DFT results

At the HSE06 level, PbSrH2O2ClBr (space group P3m1) shows a calculated minimum vertical band gap of 4.809 eV and a directionally averaged hole effective mass (harmonic mean) of 1.764 m_0.